Computed values

Cu4ZnGa3 [R-3m] by PET-OMat-S (machine-learned potential) (remark: without LO-TO splitting) -> highest-frequency Γ mode without LO–TO splitting 182 cm-1
AgCu2Al [P4/mmm] by MACE-MPA-0 (machine-learned potential) (remark: without LO-TO splitting) -> highest-frequency Γ mode without LO–TO splitting 250 cm-1
Sr4Te3S [No. 221], +2% uniaxial strain along [001] by PBEsol (remark: without LO-TO splitting) -> highest-frequency Γ mode without LO–TO splitting 150 cm-1
CaSF6 [No. 12] by PET-MAD-S 1.6 (machine-learned potential) (remark: without LO-TO splitting) -> highest-frequency Γ mode without LO–TO splitting 549 cm-1
BaPbTi2O6 [Pmm2] by HSE06 (remark: without LO-TO splitting) -> highest-frequency Γ mode without LO–TO splitting 807 cm-1
CdAl2B6 [No. 191] by HSE06 (remark: without LO-TO splitting) -> highest-frequency Γ mode without LO–TO splitting 955 cm-1
Ti2MoSiGe5 [No. 5] by PET-OMAD-S (machine-learned potential) (remark: without LO-TO splitting) -> highest-frequency Γ mode without LO–TO splitting 340 cm-1
Nb10Sn7 [P-31m] by HSE06 (remark: without LO-TO splitting) -> highest-frequency Γ mode without LO–TO splitting 274 cm-1
SrBiPO6 [P312] by SevenNet-0 (machine-learned potential) (remark: without LO-TO splitting) -> highest-frequency Γ mode without LO–TO splitting 667 cm-1
NaLiGe2Cl6 [No. 146] by r²SCAN (remark: without LO-TO splitting) -> highest-frequency Γ mode without LO–TO splitting 324 cm-1
In2O2Te [I4/mmm] by SevenNet-0 (machine-learned potential) (remark: without LO-TO splitting) -> highest-frequency Γ mode without LO–TO splitting 462 cm-1
Ag8Cu [No. 12] by PET-OMat-S (machine-learned potential) (remark: without LO-TO splitting) -> highest-frequency Γ mode without LO–TO splitting 176 cm-1
Pt7Pd2 [No. 162] by PET-OMat-S (machine-learned potential) (remark: without LO-TO splitting) -> highest-frequency Γ mode without LO–TO splitting 183 cm-1
SrWAs3 [No. 12] by PET-OMAD-S (machine-learned potential) (remark: without LO-TO splitting) -> highest-frequency Γ mode without LO–TO splitting 290 cm-1
Au2CdSnS4 [No. 121] by SevenNet-0 (machine-learned potential) (remark: doubtful: it relaxed to a cell whose proportions differ from the given one's by over 8%; without LO-TO splitting) -> highest-frequency Γ mode without LO–TO splitting 229 cm-1
AlSiSb [No. 164] by MACE-MPA-0 (machine-learned potential) (remark: without LO-TO splitting) -> highest-frequency Γ mode without LO–TO splitting 369 cm-1